Computed values

Calculations on FeAuSb$_{4}$ in P2/m, No. 10 with AM05+SOC yield a density of states within about 0.2 eV of the Fermi level of 0.467 states/eV per atom.

Calculations on Y$_{2}$Os$_{2}$CGe$_{2}$ in C2/m, No. 12 with r2SCAN yield a density of states within about 0.2 eV of the Fermi level of 0.340 states/eV per atom.